Simulation summary

## cubic HgBa (space group Pm-3m, no. 221), (001) plane strained biaxially by +2%
PET-OMat-S (machine-learned potential) results
E_strain: 4.200 meV atom⁻¹
mean biaxial stress (tension positive): 0.864 GPa

## hexagonal CoNbSi (space group P-62m, no. 189), +1.12% [0001]/[1-100] shear strain
PET-OMat-S (machine-learned potential) results
E_strain: 0.693 meV atom⁻¹
shear stress component: 1.472 GPa

## Cu3Zn2Al5 (space group Cm), -1.2% uniaxial strain along [001]
PET-OMAD-S (machine-learned potential) results
E_strain: 0.529 meV atom⁻¹
stress along the uniaxial loading direction (positive for tension): -0.985 GPa

## tetragonal Ti2ZrBa3O9 (space group P4mm, no. 99), under uniaxial strain of -1% in the [001] direction
rigid-ion Morse (force field) results
remark: doubtful
E_strain: 0.950 meV atom⁻¹
stress along the uniaxial loading direction (positive for tension): -2.266 GPa

## monoclinic Hf2Li6O7 (space group C2/c, no. 15), (001)-plane biaxial strain: +3%, cell clamped out of plane
PET-OMat-S (machine-learned potential) results
E_strain: 16.00 meV atom⁻¹
mean biaxial stress (tension positive): 7.675 GPa

## hexagonal GdH3O3 (space group P6_3/m, no. 176), (0001) plane strained biaxially by +1%
MACE-MPA-0 (machine-learned potential) results
E_strain: 0.463 meV atom⁻¹
mean biaxial stress (tension positive): 0.841 GPa

## rhombohedral GaIn2ScO6 (space group R3, no. 146), (0001) plane strained biaxially by -1%
DFT (PBE) results
E_strain: 2.698 meV atom⁻¹
mean biaxial stress (tension positive): -3.355 GPa

## monoclinic Au2PdPt (space group P2/m, no. 10), [001] axis strained by +1.5%, remaining dimensions unchanged
EAM (force field) results
E_strain: 2.352 meV atom⁻¹
stress along the uniaxial loading direction (positive for tension): 3.075 GPa

## YScInN3 (space group P-3m1), +3% biaxial strain in the (0001) plane
DFT (PBE) results
remark: doubtful
E_strain: 26.03 meV atom⁻¹

## PbSi2C2Sn (space group P3m1), -3.6% uniaxial strain along [0001]
rev-vdW-DF2 results
remark: doubtful
E_strain: 7.808 meV atom⁻¹

## monoclinic ordered Sn0.3Ge0.4Si0.3 (space group Cm, no. 8), (001)-plane biaxial strain: -3%, cell clamped out of plane
GFN1-xTB (tight binding) results
E_strain: 23.80 meV atom⁻¹
mean biaxial stress (tension positive): -5.118 GPa

## monoclinic IrCS4 (space group P2_1/c, no. 14), under uniaxial strain of -0.75% in the [100] direction
PET-MAD-S 1.6 (machine-learned potential) results
E_strain: 0.408 meV atom⁻¹
stress along the uniaxial loading direction (positive for tension): -0.932 GPa